Task: estimate the HSE06 (partly with r2SCAN force constants) + T-matrix and Boltzmann transport result for H on O's site in wurtzite BeO (P63mc) (charge +1, no free-carrier scattering, 1e20 defects/cm³) (remark: the same calculation in r2SCAN missed its lab check on dopants that give free carriers; the defect's scattering is probably a little low).
Answer: κ_lat perpendicular to c at 300 K 204 W m⁻¹ K⁻¹ and lattice thermal conductivity along the c axis at 300 K 204 W m⁻¹ K⁻¹

Task: estimate the LAK on r2SCAN geometries result for an O atom (bonded to 3 In and 1 Zn; 2.70 Å from the defect) at an O vacancy (charge +2; the missing O was bonded to 4 In; nearest metals In at 2.3 Å, In at 2.5 Å, In at 2.6 Å, In at 2.7 Å and Zn at 3.2 Å) in amorphous oxide of In and Zn in the atomic ratio 5:1 (remark: such values missed their lab check; a learned potential made the glass).
Answer: ¹⁷O C_Q -2.28 MHz

Q: What does PBEsol+SOC + Landauer transport give for the Σ11 (332)[1-10] symmetric tilt grain boundary in bcc Ta (remark: the same calculation in r2SCAN missed its lab check)?
A: The Sharvin-corrected specific resistance is 0.686 fΩ m², the electron reflection coefficient R (mean) is 54.6 % and the Landauer conductance per unit cross-sectional area is 0.7962 ×10¹⁵ S/m².

Task: estimate the r2SCAN+rVV10 result for an m-ZrO2 (001) slab in vacuum (P21/c, 6 cation layers) (HCl adsorbed on both faces, 2 per 27 Å² on each) (remark: not checked against measurements).
Answer: average net cation charge from Bader analysis in cation layer 1 from the surface, mean of both surfaces 2.64 e, average net cation charge from Bader analysis in cation layer 2 from the surface, mean of both surfaces 2.67 e and average net cation charge from Bader analysis in cation layer 3 from the surface, mean of both surfaces 2.67 e

Q: What does r2SCAN ΔSCF on r2SCAN+rVV10 geometries give for an Al atom (bonded to O and 2 C, and to O of the surface) of intact adsorbed AlMe2(OiPr) on amorphous SiO2 with 4.1 OH groups/nm² (at a coverage of 0.69/nm²) (remark: its lab check passed, but had no case like this; one small patch, and a learned potential made the glass; the surface is metastable, as it has a lower form; its calibration, in a metal, may not carry over; at best metastable, as a reacted form is lower)?
A: The Al 2p3/2 binding energy (referenced to the vacuum level of the adsorbate-free surface, calibrated to one measured line) is 79.18 eV.

Q: What does rev-vdW-DF2 give for the band of the less bonded N-H stretch of hydrogen-bonded NH2 bonded to Al (3 modes per cell) on (3 NH2 + NH3)/AlN(0001) with one adsorbate atop every surface Al (supercell cross-section 1.0 nm²) (remark: not checked against measurements; the slab has an unscreened polarization field)?
A: The integrated IR absorption intensity per cell, polarised along the surface normal is 0.0 km/mol.

Q: What does r2SCAN on r2SCAN+rVV10 geometries give for the adsorbed product of the step Si-H* + MoO2Cl2 → Si-MoO2Cl* + HCl on Si-terminated (0001) surface of 4H-SiC with one hydrogen atom adsorbed on each terminal Si (at a coverage of 1.02/nm²) (remark: the product may have lower forms)?
A: The ΔE_vac (adsorbate-covered minus adsorbate-free surface) is 0.38 eV.

Task: estimate the B3LYP-D4/C-PCM with no outer waters result for the aqueous [MoO2F4]³⁻ ion (spin-1/2, in a distorted octahedral environment).
Answer: shortest Mo–F bond distance 2.038 Å, longest Mo–F bond length 2.131 Å and Mo–oxo bond length 1.774 Å

Q: What does r2SCAN+rVV10//rev-vdW-DF2 give for the reaction Al(CH3CH(CH2)CH3)2I* → Al(CH3CH(CH2)CH3)2* + I* on Al-terminated Al3Ta(110) (remark: the same calculation in rev-vdW-DF2 missed its lab check; a lower path, on which other bonds change too, may exist)?
A: The activation barrier relative to the adsorbed reactant is 0.81 eV and the apparent activation barrier, referenced to the gas-phase reactant is -1.03 eV.

Q: What does RPBE on PBEsol geometries give for the 60° dislocation with Burgers vector 1/2⟨110⟩ in Rh (rhodium) (Fm-3m, No. 225) (b = 1/2⟨110⟩, line direction ⟨110⟩, slip plane (111), periodic dislocation dipole, core separation 24 Å) (remark: not checked against measurements)?
A: The total dislocation energy per unit length, core plus elastic is 1.287 eV/Å.

Task: estimate the transition-state theory on r2SCAN+rVV10 result for the reaction Hf(NEtMe)4 → Hf(NEtMe)3* + NEtMe* (Hf(NEtMe)4 = tetrakis(ethylmethylamido)hafnium) at a full inhibitor layer of butylphosphonic acid (bound by BuPO3H2 → PC4H10O3* + ½ H2; 5.4 per nm²), less one molecule per cell, on bare W(110) (1.48 nm² cell, gas at 10 Pa) (remark: not checked against measurements; a surface atom is drawn up, over an unknown barrier; from a constrained structure, not a true saddle; its electronic state is in doubt; the inhibitors move aside, over an unknown barrier; the reference layer relaxed to a lower form; with estimated vibrations).
Answer: log10 of the frequency factor for reaction of the adsorbed molecule in s⁻¹ at 250 °C 9.6 and decadic logarithm of the rate coefficient in s⁻¹ for reaction out of the adsorbed state at 250 °C -104.3

Task: estimate the LDA on r2SCAN+rVV10 geometries result for the 180° domain wall on (10-10) in wurtzite Al0.667Mg0.167Hf0.167N (the zigzag inversion boundary IDB*, one random arrangement of 216 sites) (remark: not checked against measurements).
Answer: wall energy 178 mJ/m² and mean ΔE_DW,mig (flat wall, single step) 298 mJ/m²

Task: estimate the PBEsol ΔSCF on r2SCAN+rVV10 geometries result for a surface O atom (bonded to 3 Hf, and to Hf of the adsorbate; 0.2 Å below the adsorbate-free surface's top heavy atom) beside the adsorbed product of the step HfCl4 → HfCl3* + Cl* on HfO2(-111) (monoclinic, clean surface) (at a coverage of 0.76/nm²) (remark: its lab check passed, but had no case like this; the product may have lower forms).
Answer: O 1s binding energy (referenced to the vacuum level of the adsorbate-free surface, calibrated to one measured line) 536.10 eV and XPS chemical shift of O 1s from the substrate component 0.45 eV

Q: What does TASK give for V_O close to the interface in SiO2/Si(001) model 3 (a-SiO2 side, 2.7 Å from interface 1, site with 2 Si nearest neighbors) (remark: one site in one model; shallow levels aren't counted)?
A: The most stable charge state over the full Si bandgap is 0.00 e.

Task: estimate the HSE06-D3//r2SCAN+rVV10 result for 1,3-dimethylimidazol-2-ylidene adsorbed on amorphous Si2N2O with 1.7 NH2, 3.4 OH and 3.4 NH per nm² (not dissociated, surface concentration 0.85E14 cm-2) (remark: not checked against measurements; one small patch, and a learned potential made the glass; the surface is metastable, as it has a lower form).
Answer: adsorption energy (negative if bound) -1.10 eV

Q: What does PBEsol on r2SCAN+rVV10 geometries give for a (0001) slab of AlN in the wurtzite structure between the SrO faces of shorted SrNbO3(001) electrodes (ferroelectric thickness 8 cation layers, mismatch strain applied to the cubic perovskite SrNbO3, abrupt junctions, one domain) (remark: the same calculation in r2SCAN+rVV10 missed its lab check; the electrode is strained by up to 5.7%; an electrode reconstructed; sensitive to spin; includes any change in the interface's bonding)?
A: The n-type SBH difference between polarization states (away from minus toward the electrode) is 2.86 eV.